Simulation summary

hexagonal B10 Ta4 Ti1 in P6/mmm, hexagonal / r2SCAN / density ρ: 10.83 g/cm^3 / decomposition energy (negative if stable): 44 meV per atom / cohesion energy: 7.34 eV atom⁻¹ / DOS at the Fermi level: 0.27 per eV per atom